Calculated properties

Calculations on AgBiCl6Cs2 double perovskite in Fm-3m with PBEsol yield a lowest Γ-point phonon frequency excluding acoustic modes (imaginary reported as negative) of 10.82 cm-1.

Calculations on intermetallic Fe2Pd in Cmmm with HISS (remark: doubtful: the run may have ended in a false, metastable or unconverged electronic or spin state) yield a lowest Γ-point phonon frequency excluding acoustic modes (imaginary reported as negative) of -427.9 cm-1.